cubic LaMg(100)/tetragonal MgSiAs$_2$(101) | r2SCAN+rVV10 with HSE06 band edges (remark: this method failed a lab check: a barrier's change between two metals on one substrate) | E$_c$ − E$_F$ at the interface 0.229 eV | E$_F$ − E$_v$ at the interface 1.53 eV
Cu(001) on PbF2(110) (fluorite structure) | r2SCAN+rVV10 | separation between the metal and substrate slabs 2.30 Å
V$_3$Ge/Si(111) | DFT-r2SCAN | interface energy 0.579 J/m^2
face-centered cubic Pd(111)/zircon GdVO$_4$(100) stack | r2SCAN+rVV10 (remark: this method failed a lab check: work of separation) | W$_{sep}$ 0.949 J/m^2
In$_{0.125}$Al$_{0.5625}$Ga$_{0.3125}$P/AlAs interface, strained to GaAs (001) | HSE06 + spin-orbit coupling | electron barrier from In$_{0.125}$Al$_{0.5625}$Ga$_{0.3125}$P into AlAs 0.175 eV | hole barrier from In$_{0.125}$Al$_{0.5625}$Ga$_{0.3125}$P into AlAs -0.119 eV | computed band gap of In$_{0.125}$Al$_{0.5625}$Ga$_{0.3125}$P 1.92 eV | computed band gap of AlAs 1.97 eV
Ga$_{0.4375}$Al$_{0.5625}$N/Ga$_{0.9375}$Al$_{0.0625}$N interface, strained to GaN (0001) | HSE06 + spin-orbit coupling (remark: this method failed a lab check: barrier for holes) | hole barrier from Ga0.4375Al0.5625N into Ga0.9375Al0.0625N -0.286 eV
P63/mmc CuScO2(11-20) on Fd-3m Ge(100) | r2SCAN+rVV10 | W$_{sep}$ 0.937 J/m^2 | shortest interatomic distance across the interface 1.87 Å | interfacial dipole -1.44 eV
R-3m LiPb(11-20) on Fm-3m Cu(110) | r2SCAN+rVV10 | W$_{sep}$ 1.96 J/m^2 | shortest interatomic distance across the interface 2.58 Å | contact potential difference (CPD) -0.689 eV
body-centered cubic Nb(110)/B2 PrHg(110) stack | r2SCAN+rVV10 | W$_{sep}$ 2.66 J/m^2 | shortest interatomic distance across the interface 2.96 Å | contact potential difference (CPD) 1.31 eV
orthorhombic La$_3$TaO$_7$(001)/tetragonal CuInS$_2$(110) heterointerface | r2SCAN+rVV10 with HSE06 band edges | hole barrier from La$_3$TaO$_7$ into CuInS$_2$ -2.61 eV | electron barrier from CuInS$_2$ into La$_3$TaO$_7$ 1.13 eV
Im-3m Ta(110) on P-31m CdAs2O6(10-12) | r2SCAN+rVV10 | shortest interatomic distance across the interface 1.99 Å | interfacial dipole -0.356 eV
hexagonal Cd(10$\bar{1}$0)/hexagonal WC(10$\bar{1}$0) stack | r2SCAN+rVV10 | W$_{sep}$ 1.86 J/m^2 | shortest interatomic distance across the interface 2.31 Å | contact potential difference (CPD) -1.39 eV